Calculated properties

P substitution for Si at the (011) TB of C54 TiSi2, one solute atom per 1.13 nm², substituted for Si lying 2.0 Å from the boundary plane, a and c taken as the shortest and longest axes
functional: r2SCAN
remark: not checked against measurements
impurity segregation energy with respect to a substitutional lattice site in bulk TiSi2 (negative if bound): 0.03 eV